Calculated properties

Crystal  Symmetry  System  Theory  Remark  Result
wurtzite GaN  P63mc  Ca on Ga's site next to interstitial Li, charge +1, spin 1/2, about Cs symmetry, nucleus: Li with 3 N at 1.95 to 2.01 Å, 5 Ga at 2.34 to 2.47 Å and 1 Ca at 2.47 Å, part of the defect, 4.57 Å from the atom with the most spin  PBEsol on HSE06 geometries  -  ⁷Li Fermi contact coupling A_iso -0.28 MHz; ⁷Li dipolar hyperfine coupling T (A∥ = a_iso + 2T) 0.24 MHz; nuclear quadrupole coupling constant of lithium-7 -0.16 MHz; net spin within the atom's Voronoi cell -0.001 electrons
a free-standing (011) film of 8 cation layers cut from polar orthorhombic (Pca21) Hf0.5Zr0.5O2  -  polar axis c, Hf and Zr in alternate planes, with 1 × (O added as a peroxide) on each face per 37 Å² cell, faces named by its polarization as cut  r2SCAN+rVV10  not checked against measurements; the film left that phase as it relaxed, and what it became depends on the search  (d_7,8 − d_bulk)/d_bulk for cation planes numbered from the +P face -35.3 %
bare monoclinic HfO2(-111)  -  Si atom (in SiH3; bonded to 3 H, and to O of the surface) of reacted SiH3Cl (split into SiH3 (on O) and Cl (on Hf)), coverage 0.76 per nm²  HSE06 ΔSCF on r2SCAN+rVV10 geometries  its lab check passed, but had no case like this; other products may be lower  Si 2p3/2 core-level binding energy (CLBE, from the surface's pre-adsorption vacuum level, aligned to one measured peak) 106.63 eV
β-silicon nitride  -  Mg-H pair (Mg_Si–Hᵢ), total spin moment of 1 μB in the 0 charge state and 0 μB in the -1 charge state, with a metastable structure in the -1 charge state  HSE  -  charge-state transition level (0/-1) referenced to the VBM 0.87 eV; charge-state transition level (0/-1) under the CBM 4.90 eV
amorphous Ga-Zn oxide (Ga:Zn = 2:1)  -  O atom (bonded to 3 Ga; 2.98 Å from the defect) at interstitial H (charge -1; as H on metal; nearest metals Ga at 1.6 Å, Ga at 3.3 Å, Ga at 3.4 Å, Ga at 3.5 Å and Ga at 3.5 Å)  LAK on r2SCAN geometries  such values missed their lab check; a learned potential made the glass; usually not the lowest form at this charge  ¹⁷O quadrupole coupling constant (C_Q) 4.63 MHz
dissociation of adsorbed RuCl₂(CO)₃ into adsorbed RuCl(CO)₃ and Cl on B-precovered Ru(0001) (23.6 B atoms per nm²)  -  simulation cell of 1.02 nm² in the surface plane  optB88-vdW//rev-vdW-DF2  the same calculation in rev-vdW-DF2 missed its lab check on clean surfaces' barriers; the layer has a lower arrangement that the search missed; the saddle has no imaginary mode on a rigid slab; the search may have missed a lower arrangement of the layer; further bonds break past the saddle  apparent activation barrier, referenced to the gas-phase reactant -2.32 eV; transition-state destabilization relative to the clean surface, both energies referenced to the gas (positive = less stable) 2.39 eV
short-circuited Au(001)/PbTiO₃(001)/Au(001) capacitor with a tetragonal P4mm film  -  film of 16 cation planes, TiO₂ (bottom) and PbO (top) terminations, fcc Au electrodes coherently strained to the film, sharp interfaces, monodomain, spontaneously switched from P down to P up  LDA on r2SCAN+rVV10 geometries  the same calculation in HSE06 missed its lab check; the electrode is strained by up to 5.7%; a band edge may be pinned at the Fermi level  φBn at the interface where P points from the electrode into the film 0.94 eV; φBn at the interface where P points from the film into the electrode 0.29 eV; hole Schottky barrier height with polarization pointing away from the interface 0.65 eV; p-type Schottky barrier with polarisation pointing towards the interface 1.30 eV
amorphous oxide of In and Zn in the atomic ratio 1:5  -  O atom (bonded to 2 In and 2 Zn at 1.98 to 2.29 Å), defect-free, melt-quenched sample 5  HSE06 on r2SCAN geometries  such values missed their lab check; a learned potential made the glass  ¹⁷O quadrupole coupling constant (C_Q) -3.01 MHz
O vacancy near the interface of orthorhombic HfO₂(100) on amorphous SiO₂  -  1.8 Å inside o-HfO₂ from interface #2, site with 3 Hf neighbours  HISS  one site in one model; not converged with the cell's size; the same calculation in HSE06 missed its lab check  Fermi energy, from the orthorhombic HfO₂ VBM, at which charge states +2 and +1 are equally stable 4.55 eV; Fermi energy, from the orthorhombic HfO₂ VBM, at which charge states +1 and 0 are equally stable 4.69 eV; Fermi energy, from the orthorhombic HfO₂ VBM, at which charge states 0 and -2 are equally stable 5.92 eV
the gas-phase oxidative addition RuCl2(CO)2 + SiH2Cl2 → Ru(SiH2Cl)Cl3(CO)2  -  -  PW6B95-D3(BJ)//ωB97X-D3(BJ) (ωB97X-V for some structures)  the same calculation in ωB97M-V missed its lab check on activation energies; a lower saddle may exist  transition-state enthalpy relative to the separated reactants at 298 K for the triplet pathway 142.9 kJ/mol
gaseous CHF3  -  name: trifluoromethane  binary-encounter-Bethe (BEB) theory on G0W0 levels//ωB97X-D3(BJ)  this method missed its lab check  peak total electron-impact ionisation cross-section 5.38 Å²
wurtzite aluminum nitride  P6₃mc  C-Hf pair (C_N–Hf_Al), charge +1, spin 1/2, about C3v symmetry, nucleus: Al with 4 N at 1.89 Å, 4.26 Å from the atom with the most spin, mean of 6 alike  DD-PBE0 on HSE06 geometries  the isotropic part lacks core polarization  ²⁷Al isotropic hyperfine coupling constant 0.01 MHz; ²⁷Al dipolar hyperfine coupling b (A∥ = a_iso + 2b) 0.56 MHz
hydroxylated α-Al₂O₃(0001) (15.3 bridging OH/nm²)  -  surface O atom (bonded to H and 2 Al, and to In of the adsorbate; donating 2 H bonds to O; 0.2 Å above the adsorbate-free surface's top heavy atom) beside intact adsorbed In(acac)3, adsorbate coverage of 0.73 per nm²  r2SCAN ΔSCF on r2SCAN+rVV10 geometries  its lab check passed, but had no case like this  O 1s core-level binding energy (CLBE, from the surface's pre-adsorption vacuum level, aligned to one measured peak) 536.11 eV; O 1s binding energy shift relative to the substrate peak 1.87 eV; initial-state contribution to the O 1s core-level shift relative to the substrate peak 1.77 eV; final-state contribution to the O 1s core-level shift relative to the substrate peak 0.10 eV
Al₀.₂₅Ga₀.₇₅N/SiO₂ heterostructure formed on the polar surfaces of Al₀.₂₅Ga₀.₇₅N  -  Ga atom (bonded to 3 N at 1.92 to 2.01 Å and 1 O at 2.06 Å; 1.6 Å from the defect's centre; 0.7 Å into the Al0.25Ga0.75N from the interface at the metal face (0001) of Al0.25Ga0.75N) at a Ga dangling bond (backed by three N) with added F (charge 0; at the interface at the metal face (0001) of Al0.25Ga0.75N) in a stack  r2SCAN ΔSCF on HSE06 geometries  atoms' shifts narrowly missed their lab check; one small model of the interface; the passivant doesn't stay bonded at the defect; the defect has rebonded away from its first site  Ga 2p binding energy shift with respect to the same atom without the defect 0.95 eV
zirconium disilicide  Cmcm  interstitial Ar diffusion, at the rate-limiting saddle point for three-dimensional migration, Ar adjacent to 3 Zr and 7 Si, host Si shifted off the lattice sites, while at equilibrium Ar replaces one Si and pushes it out  r²SCAN  rough, from a coarse k-mesh  relaxation volume ΔV_rel 36.6 Å^3
fluorinated anatase TiO2(101), with 5.2 terminal F and 5.2 bridging F per nm²  -  etch step *TiF + *O + HF(g) + H2O(g) → *TiF-F + *O-H + H2O(g), where F is shared with Ti (HF splitting its H-F bond over TiF and O, with H2O as the proton's relay), at a site with one Ti that starts bonded to O at 1.86, O at 1.93, O at 1.93, O at 1.96, O at 2.00 and F at 1.98 Å, 1.16 nm² cell  r2SCAN+rVV10  the saddle covers only a later part of the step  calculated transition-state bandgap of the thin slab with surface states 2.93 eV